First-principles data

Formula & Symmetry & Functional & Result \\
\hline
monoclinic Pb$_{5}$BaTe$_{6}$ & C2/m & r²SCAN+rVV10 & band centre from the valence band top (filled shells, Te 5s) -10.26 eV; electrons per atom (filled shells, Te 5p) 4.6; band centre from the valence band top (filled shells, Te 5p) -1.60 eV \\
wurtzite-stannite CdLi$_{2}$GeS$_{4}$ & - & r2SCAN & band centre from the valence band top (filled shells, S 3p) -1.63 eV \\